DFT results

PBEsol run on CdZnSc4O8 [F-43m], at the lattice parameters of CdZnIn4O8 (remark: doubtful) finished: hole mass (harmonic mean over directions) = 0.909 m_e
GFN1-xTB (tight binding) run on NbTi2MoS8 [P-6m2], uniaxial strain ∥ [11-20]: +1.6%, transverse dimensions constant finished: density of states within about 0.4 eV of the Fermi level = 0.635 states/eV per atom, energy relative to the unstrained cell = 1.828 meV/atom, uniaxial stress, positive in tension = 1.942 GPa
optB86b-vdW run on HfTi2NbSi4 [Pmmm] finished: density of states within about 0.2 eV of the Fermi level = 0.575 states/eV per atom
PBEsol run on Ba2TiSnO6 [P4mm], uniaxial strain ε = -1.5% along [110] finished: volume = 13 Å³ per atom